Computed values

H/Ge(110), reaction SiH4(g) + H* → SiH3* + H2(g) (exchange with a surface group; the molecule's Si atom gives one of its own H atoms to the leaving group, and takes the surface's) at a surface Ge atom, 1.36 nm² cell; transition-state theory on RPBE//r²SCAN+rVV10 (remark: not checked against measurements; a lower path may exist); log rate (base 10, s⁻¹ per free site) with the gas at 1 Torr as the initial state, at 300 °C -14.8; log rate (base 10, s⁻¹ per free site) with the gas at 1 Torr as the initial state, at 400 °C -11.8; log rate (base 10, s⁻¹ per free site) with the gas at 1 Torr as the initial state, at 500 °C -9.4
4H-carborundum, hydrogen–arsenic defect pair (H_i–As_Si), 4H polytype, charge 0, on the Si site with 4 C at 1.88 to 1.89 Å, atom: C with 4 Si at 1.86 to 1.89 Å, 2.2 Å from the defect; HSE06 ΔSCF on r²SCAN geometries (remark: such values missed their lab check); ΔEB(C 1s) relative to the same site in the perfect lattice -0.24 eV; C 1s core-level binding energy shift relative to the average over C sites in the perfect crystal -0.22 eV
Ga2O3 (amorphous), Ga atom (bonded to 4 O; 3.89 Å from the defect) at an O vacancy holding one H (charge -1; as H on metal; the missing O was bonded to 3 Ga; nearest metals Ga at 1.7 Å, Ga at 1.8 Å, Ga at 2.5 Å, Ga at 3.0 Å and Ga at 3.7 Å); LAK on r²SCAN geometries (remark: such values missed their lab check; a learned potential made the glass; metals trap two of the electrons, and in HSE06 such forms are almost never as stable as charge +1); nuclear quadrupole coupling constant C_Q of ⁷¹Ga -20.8 MHz
aniline adsorbed on Co(0001), with a full layer of H in fcc hollows, coverage 1.19 per nm², intact; r²SCAN+rVV10; shortest nonbonded C···Co distance between adsorbate C and surface Co 3.59 Å; largest change in C-N bond length on adsorption -0.010 Å
Ni at the Σ3 (111)[1-10] symmetric tilt grain boundary in bcc W, most stable site, one solute atom per 0.70 nm²; r2SCAN; nearest W neighbour distance from the Ni solute 2.27 Å; Bader charge of the nickel solute -0.70 e; site volume of the Ni solute from Voronoi tessellation 13.4 Å³
InGaZnO4 (amorphous), O atom (bonded to 1 In, 1 Ga and 1 Zn; 2.49 Å from the defect) at interstitial H (charge -1; as H on metal; nearest metals In at 1.7 Å, Ga at 2.4 Å, In at 2.6 Å, In at 3.1 Å and In at 3.2 Å); r2SCAN (remark: such values missed their lab check; a learned potential made the glass; usually not the lowest form at this charge); ¹⁷O NMR quadrupolar coupling parameter C_Q 4.58 MHz; η (EFG) 0.67
InMe3 adsorbed on bare Si0.5Ge0.5(100), with buckled dimers (p(2×2)), coverage 0.82 per nm², reacted: split into InCH3 (on Ge and Si), CH3 (on Ge) and CH3 (on Si), 2 In-C bonds opened; r²SCAN+rVV10 (remark: one random arrangement of the alloy); net Bader charge on the adsorbate's original atoms -0.62 e; change in vacuum level on adsorption -0.72 eV
elementary step CHCHCHC* → CHCHC* + CH* on CoSi(100) with mixed Co/Si termination; r²SCAN+rVV10//rev-vdW-DF2 (remark: not checked against measurements; the slab's lower magnetic state isn't used); reaction energy for separately adsorbed reactants and products 0.52 eV
the gas-phase reaction SbH2(OSiMe3) → SbH + SiMe3(OH); r²SCAN-D4//PBE0-D3(BJ) (remark: not checked against measurements; the products need a change of spin); ΔH‡ (298 K), one step 191.9 kJ mol⁻¹
Zr segregated at the Σ7 (21-30)[0001] symmetric tilt grain boundary in hcp Ru, one solute atom per 0.61 nm²; RPBE (remark: the same calculation in r2SCAN missed its lab check); E_seg at the most favorable segregation site, relative to a substitutional site in bulk Ru (negative if bound) -2.02 eV
bare TiN(100), reaction [C4H9S]* + W(CO)6 → [C4H9S]W(CO)5* + CO at a full inhibitor layer of butanethiol (bound by BuSH → C4H9S* + ½ H2; 5.6 per nm²), less one molecule per cell,, 1.78 nm² cell, gas at 10 Pa; transition-state theory on r²SCAN+rVV10 (remark: not checked against measurements; a higher saddle may lie on the way; a structure isn't fully relaxed; an unconfirmed saddle; the reference layer relaxed to a lower form; with estimated vibrations); activation energy of the reaction from the adsorbed state, from the local Arrhenius slope at 250 °C 2.93 eV; log10(A / s⁻¹) for the reaction from the adsorbed state at 250 °C 10.8; log10(k/s⁻¹) from the adsorbed state at 250 °C -17.4
a-Si3N4 with 4.3 NH2/nm² and 4.3 NH/nm², MoCl5 adsorbed on a full inhibitor layer of trichloro(propyl)silane (bound by Si(nPr)Cl3 + H* → SiC3H7Cl2* + HCl; 2.6 per nm²), 1.16 nm² cell; r²SCAN+rVV10 (remark: one patch of a glass that a learned potential made; the slab has a lower form); shortest Mo–Cl distance between the molecule and an inhibitor (Mo in the molecule, Cl in the inhibitor) 3.88 Å; Δz of the precursor's Mo from the undisturbed layer's top heavy atom, positive above it 0.2 Å; adsorbate net charge from Bader analysis -0.25 e